r2SCAN run on ZrNb7Ni (Imm2, orthorhombic) finished: average distance between Nb and its 12 nearest neighbours = 2.972 Å